First-principles data

cubic BFe2Rh6 (space group #225)
functional: DFT-HSE06
density of states within about 0.2 eV of the Fermi level: 0.474 states/eV per atom
spin polarisation near the Fermi level: 36.33 %
largest spin moment on one atom: 3.784 μB

tetragonal Mg2Rh2Sr (100) (space group #127), thickness t = 7.8 Å
functional: HISS
density of states within about 0.2 eV of the Fermi level: 0.389 states/eV per atom

monoclinic NiRh4Zn (010) (space group #12), thickness t = 7.9 Å
functional: DFT-r2SCAN
density of states within about 0.2 eV of the Fermi level: 1.551 states/eV per atom

orthorhombic HfOTi2 (100) (space group #65), thickness t = 4.6 Å
functional: DFT-r2SCAN
density of states within about 0.2 eV of the Fermi level: 0.928 states/eV per atom